Calculated properties

crystal; case; functional; remark; energy change on moving the solute from a substitutional site in bulk NiSi to the segregation site [eV]
Mg replacing Ni at the (110) twin boundary in NiSi with the MnP structure; replacing Ni at the most open boundary site, coverage of one solute atom per 0.68 nm²; r²SCAN; not checked against measurements; -0.86